Simulation summary

formula  space group  system  theory  remark  surface formation energy [J m-2]  expt.
ordered Cd0.75Hg0.25Te(010)  Cm  film thickness 11.5 Å  DFT (LDA)  doubtful: it includes the strain energy of another functional's geometry  0.3  -
trigonal Te  P3121  (10-11) surface, 11.6 Å film  DFT-PBEsol  -  0.6  -
BaAu2PbO4(010)  C2/m  film thickness 5.7 Å  DFT-r2SCAN  doubtful: it includes the strain energy of another functional's geometry  0.5  -
Lu2Al2GeSi(100)  Imm2  film thickness 7.9 Å  RPBE+D3  doubtful: it includes the strain energy of another functional's geometry  1.4  -
Cd2SnO4  Pbam  (010) surface, 14.9 Å film  DFT-PBEsol  -  1.0  -
AgCuAl2(110)  Pmmm  film thickness 10.2 Å  DFT-PBEsol  -  1.1  -
NaH  Fm-3m  (110) surface, 3.4 Å film  PET-OMat-S (machine-learned potential)  -  0.4  -
CsCl-type RuAl(110)  -  film thickness 12.6 Å  PET-OMat-S (machine-learned potential)  -  2.1  -
TiMoN(110)  I4_1md  film thickness 7.4 Å  DFT-PBE  doubtful: it includes the strain energy of another functional's geometry  2.7  -
BaNiS2(100)  P4/nmm  film thickness 4.3 Å  DFT-r2SCAN  doubtful: it includes the strain energy of another functional's geometry  0.6  -
Cd2PCl(11-20)  P3m1  film thickness 6.4 Å  DFT-PBE  -  0.3  -
BeCo  Pm-3m  (110) surface, 7.3 Å film  DFT-PBEsol  -  3.1  -
ordered TiGa0.5Al0.5(110)  Pmmm  film thickness 6.9 Å  DFT-r2SCAN  -  1.8  -
YTlBr4  Cmmm  (010) surface, 10.5 Å film  DFT-PBEsol  -  0.0  -
ZrSiC2(11-20)  P6_3mc  film thickness 8.4 Å  DFT-PBE  doubtful: it includes the strain energy of another functional's geometry  1.3  -
TaP(11-20)  P-6m2  film thickness 8.3 Å  DFT-PBEsol  -  3.0  -
Hf2TiC3(10-10)  P-3m1  film thickness 11.1 Å  DFT-r2SCAN  doubtful: it includes the strain energy of another functional's geometry  4.2  -
wurtzite MgO  P63mc  (10-10) surface, 14.3 Å film  rigid-ion Morse (force field)  -  1.2  MgO (Fm-3m): surface energy 1.2 J/m² (single crystal, solid-vapour)
NiCoAl  F-43m  (110) surface, 9.7 Å film  MACE-MPA-0 (machine-learned potential)  -  1.4  -
tetragonal WSi2(101)  I4/mmm  film thickness 12.0 Å  DFT-PBE  -  2.1  -
TaAl  R-3m  (10-10) surface, 6.7 Å film  PET-OMat-S (machine-learned potential)  -  1.7  -
Ti3Co2NiSi3(110)  Amm2  film thickness 6.9 Å  DFT-PBE  doubtful: it includes the strain energy of another functional's geometry  2.6  -
Cu6Zn(11-20)  R-3m  film thickness 5.1 Å  WC  doubtful: it includes the strain energy of another functional's geometry  2.2  -
YAg2(100)  I4/mmm  film thickness 3.6 Å  DFT (LDA)  -  1.5  -